DFT results

r²SCAN+rVV10 predicts that a (010) slab of cesium copper sulfide (CsCuS4) (P212121) (outermost layer S, subsurface S (out of CsS), Cs (out of CsS) and CuS, from the bulk band edges) has an ionization energy of 5.03 eV. HSE06 gives the (20-1) surface of Sr2Sb2O2S3 (C2/m) (ending in S over Sb, from the bulk band edges) an ionization energy of 4.71 eV. HSE06 gives a (110) slab of hafnium titanium nickel antimonide (HfTi2Ni4Sb4) (I-42m) (outermost layer Ni, subsurface Ti2Sb2, from the bulk band edges) an ionization energy of 4.69 eV. HSE06 predicts that the (10-2) surface of NaBC6H3F5 (P21) (ending in F over H, from the bulk band edges) has an ionization energy of 6.80 eV. HSE06 gives a (010) slab of β-silver aluminate (outermost layer O, subsurface AgAl, from the bulk band edges) an ionization energy of 7.21 eV. r2SCAN gives a (010) slab of barium strontium oxide (BaSr4O5) (C2/m) (outermost layer BaSr4O5, subsurface BaSr4O5, from the bulk band edges) an ionization energy of 3.70 eV. r2SCAN gives a (100) slab of lanthanum tin sulfide (La2SnS5) (Pbam) (outermost layer S, subsurface S and La, from the bulk band edges) an ionization energy of 5.81 eV. r2SCAN predicts that the (111) surface of Mg5CdS6 (C2/m) (ending in Mg2S2 over MgCdS2, from the bulk band edges) has an ionization energy of 5.47 eV. r²SCAN+rVV10 predicts that the (210) surface of Cd3BeSe4 (P-43m) (ending in half a plane of Cd over Se, from the bulk band edges) has an ionization energy of 6.08 eV. r2SCAN predicts that a (110) slab of barium lutetium oxide (Ba2Lu2O5) (Ima2) (outermost layer half a layer of Lu, subsurface BaO, from the bulk band edges) has an ionization energy of 2.96 eV. r²SCAN+rVV10 predicts that a (010) slab of F6 In2 Si1 (Fmmm) (outermost layer 2 F, subsurface In2SiF2, from the bulk band edges) has an ionization energy of 6.31 eV. r²SCAN+rVV10 predicts that a (100) slab of N2 Se2 Sn1 (C2/m) (outermost layer Se, subsurface N, from the bulk band edges) has an ionization energy of 6.54 eV. r2SCAN predicts that the (001) surface of Ca4TiN4 (P-1) (ending in Ca over CaN, from the bulk band edges) has an ionization energy of 2.29 eV. HSE06 predicts that the (110) surface of Na2ZnS2 (Ibam) (ending in Na over S, from the bulk band edges) has an ionization energy of 4.54 eV. r2SCAN predicts that a (101) slab of beta-lithium metatitanate (C2/c) (outermost layer Li2TiO3, subsurface Li2TiO3, from the bulk band edges) has an ionization energy of 6.36 eV. r²SCAN+U gives a (001) slab of magnesium gallium molybdenum oxide (MgGaMoO4) (Imma) (outermost layer Ga, subsurface Mo2O4, from the bulk band edges) an ionization energy of 5.48 eV.